First-principles data

Task: estimate the GFN1-xTB (tight binding) result for ordered PbSe$_{0.5}$Te$_{0.5}$ (No. 99) (+1% uniaxial strain along [001]).
Answer: energy relative to the unstrained cell 0.377 meV/atom and uniaxial stress, positive in tension 0.394 GPa

Task: estimate the vdW-DF-cx result for ordered W$_{0.25}$Mo$_{0.75}$S$_2$ (No. 8) (-2% uniaxial strain along [010]).
Answer: energy relative to the unstrained cell 5.159 meV/atom and uniaxial stress, positive in tension -4.826 GPa

Q: What does LDA give for Fe$_3$VN (No. 123) (-0.5% biaxial strain in the (110) plane) (remark: doubtful)?
A: The energy relative to the unstrained cell is 0.931 meV/atom and the mean in-plane stress, positive in tension is -2.919 GPa.

Task: estimate the PET-OMat-S (machine-learned potential) result for a 2D sheet of NbWTe4 (in-plane strain: +2%, biaxial).
Answer: energy relative to the unstrained cell 6.585 meV/atom and mean in-plane stress, positive in tension 1.362 N/m